Q: What does r2SCAN meta-GGA give for AlInSi2O7 (C2)?
A: The calculated bandgap is 4.25 eV.